Computed values

At the PET-MAD-S 1.6 (machine-learned potential) level, ZrZn₂Sb (I4̄m2) (remark: without LO-TO splitting) shows a highest phonon wavenumber at q = 0 (without LO–TO splitting) of 206 cm-1.
At the HISS level, HfCu₂Ni (Pmn2₁) shows a theoretical bandgap energy of 0.00 eV.
According to r2SCAN, LuWO₄ (P2/c) has a lattice parameter a of 5.049 Å, a b of 5.501 Å and a unit cell dimension c of 5.142 Å.
According to PBEsol, Hf7TiIr4 (Cm) (close pair) (remark: doubtful: the cells may differ in a second way, such as a distortion that only some of them made, so their differences needn't come from the stated change) has a pair interaction energy (negative = attractive) of -0.222 eV.
At the GAM level, NaSrCuF₆ (P312) shows a maximum local spin moment of 1.018 μ_B.
At the r2SCAN+SOC level, the (100) surface of SrPdP (I41md) (10.5 Å film) shows an average DOS within approximately ±0.2 eV of the Fermi level of 0.520 states/eV per atom.
According to PET-OMAD-S (machine-learned potential), an In-on-Ge substitution (In_Ge) (8-fold site) in Sr₅Ge₃ (I4/mcm) (1 in 12) has a ΔE_sub of 0.52 eV.
According to r2SCAN, the Zr₄MnRh₃ (110) surface (P4/mmm) (6.8 Å film) (remark: doubtful) has an average DOS within approximately ±0.2 eV of the Fermi level of 0.719 states/eV per atom.
According to PET-OMAD-S (machine-learned potential), a Cs-on-Ba substitution (Cs_Ba) in cubic perovskite BaMoO₃ (1 in 8) has a ΔE_sub of 2.51 eV.
At the LDA level, the (11-20) surface of 2H-YCuO2 (P63/mmc) (8.8 Å film) (remark: doubtful: it includes the strain energy of another functional's geometry) shows a specific surface energy of 1.20 J/m2.
According to r2SCAN, a neutral Zn vacancy (V_Zn) (site 2 of 3) in Sr₂Zn₄InAl₃ (P4̄m2) (30-atom cell, from the pure elements) (remark: doubtful) has an energy of formation of 1.47 eV.
According to PBEsol, Na₂Li₂MgZnTe₄ (Cm) has an average volume per atom of 26.5 Å^3/atom.
According to HSEsol, Mn substituting for Co in Mg4Co (C2/c) (1 in 6) has an average DOS within approximately ±0.4 eV of the Fermi level of 0.329 states/eV per atom, a spin polarization near EF of -11.18 %, a M_tot per cell of 11.37 μ_B and a maximum local spin moment of 4.055 μ_B.
According to HSE06, a Nb-on-Ta substitution (Nb_Ta) in a sheet of Ta₂CS₂ (1 in 14) has a ΔE_sub of 0.05 eV.
According to PBEsol, Sr₃Ag₂Ga₇ (C2/m) has an average DOS within approximately ±0.4 eV of the Fermi level of 0.382 states/eV per atom.
At the HSE06 level, an Ag-on-Ni substitution (Ag_Ni) in Y₅NiPb₃ (P6₃/mcm) (1 in 4) shows an average DOS within approximately ±0.4 eV of the Fermi level of 0.533 states/eV per atom.